Calculated properties

[DFT (r2SCAN)] Ba2PtAu3Ge4 (space group P-4m2): wavelength (dip in reflectance) = 620 nm, reflectance (dip in reflectance) = 51 %
[r2SCAN shifted to the HSE06 gap] RaBeH4 (space group Ama2): refractive index at long wavelengths = 1.81, electronic permittivity = 3.27, refractive index at 589 nm = 1.85, birefringence at long wavelengths = 0.030, birefringence at 589 nm = 0.032, Abbe number = 27
[DFT (r2SCAN)] Eu(OH)At (space group Pnma), 151Eu Mössbauer spectrum: isomer shift against EuF3 (Eu) = -13.5 mm/s, quadrupole coupling (Eu) = 21.18 mm/s, field gradient Vzz (Eu) = 16.9 ×10²¹ V/m², field gradient's asymmetry (Eu) = 0.68
[r2SCAN+U] Zr11VO24 (space group P1): hole mass (at 4° from a) = 12 m_e
[r2SCAN+rVV10] Sn3S (space group Pmm2), 119Sn Mössbauer spectrum: mean isomer shift against CaSnO3 or SnO2 = 2.62 mm/s
[r2SCAN+U] Cs2Cr(NO3)5 (space group P3_221): mean electron effective mass = 14.00 electron masses
[r2SCAN+U] CoTa3(PO4)6 (space group P1): sizes of spin moments (with spin-orbit coupling, Co) = 3.14 μB, net spin moment (with spin-orbit coupling) = 4.00 μB per formula unit
[r2SCAN+rVV10] C6H10N2Na2O10S2Zn (space group P2_1/c): nearest neighbours (N–H) = 1.02 Å, nearest neighbours (C–H) = 1.09 Å, nearest neighbours (C–O) = 1.25 Å, nearest neighbours (O–S) = 1.47 Å, nearest neighbours (Zn–O) = 2.06 Å, nearest neighbours (Na–O) = 2.28 Å